Calculated properties

formula	symmetry	system	method	result
hexagonal boron nitride	-	Be replacing B, at the measured lattice, charge 0, spin 1/2, about C2v symmetry, nucleus: Be with 3 N at 1.54 to 1.58 Å, part of the defect, 1.58 Å from the atom with the most spin	DD-PBE0 on HSE06 geometries	⁹Be Fermi contact parameter 4.03 MHz; axial component b of the beryllium-9 hyperfine tensor (A∥ = A_iso + 2b) -0.92 MHz; ⁹Be quadrupole coupling constant 2.41 MHz; Voronoi spin population of the atom -0.009 electrons
4H-silicon carbide	P63mc	S–Be complex (S_C–Be_Si), 4H polytype, charge +1, spin 1/2, on the hexagonal site of Si and the quasi-cubic site of C, about C1 symmetry, nucleus: Be with 2 C at 1.77 Å and 1 S at 2.09 Å, part of the defect, 2.08 Å from the atom with the most spin	PBEsol on HSE06 geometries	⁹Be Fermi contact parameter 1.22 MHz; axial component b of the beryllium-9 hyperfine tensor (A∥ = A_iso + 2b) -1.19 MHz; ⁹Be quadrupole coupling constant -1.44 MHz; Voronoi spin population of the atom 0.045 electrons
wurtzite gallium nitride	P63mc	Mn–Be complex (Mn_Ga–Be_Ga), charge -1, spin 2, about Cs symmetry, nucleus: Be with 4 N at 1.82 to 1.83 Å, part of the defect, 3.13 Å from the atom with the most spin	PBEsol on HSE06 geometries	⁹Be Fermi contact parameter -0.85 MHz; axial component b of the beryllium-9 hyperfine tensor (A∥ = A_iso + 2b) -0.35 MHz; ⁹Be quadrupole coupling constant 0.11 MHz; Voronoi spin population of the atom 0.015 electrons
zinc-blende GaAs	F-43m	As on Ga's site next to Be on Ga's site, charge 0, spin 1/2, about Cs symmetry, nucleus: Be with 4 As at 2.27 to 2.29 Å, part of the defect, 6.31 Å from the atom with the most spin	PBEsol on HSE06 geometries	⁹Be Fermi contact parameter -0.21 MHz; axial component b of the beryllium-9 hyperfine tensor (A∥ = A_iso + 2b) -0.17 MHz; ⁹Be quadrupole coupling constant 0.17 MHz; Voronoi spin population of the atom 0.012 electrons
diamond (carbon)	-	Be-vacancy complex (V_C–Be_C), charge -1, spin 1/2, about Cs symmetry, nucleus: Be with 3 C at 1.74 to 1.81 Å, part of the defect, 2.31 Å from the atom with the most spin	DFT-HSE06	⁹Be Fermi contact parameter 6.03 MHz; axial component b of the beryllium-9 hyperfine tensor (A∥ = A_iso + 2b) -0.96 MHz; ⁹Be quadrupole coupling constant -0.65 MHz; nuclear quadrupole coupling asymmetry η 0.87; Voronoi spin population of the atom -0.018 electrons; net s-electron spin within the atom's projector augmented-wave sphere -0.005 electrons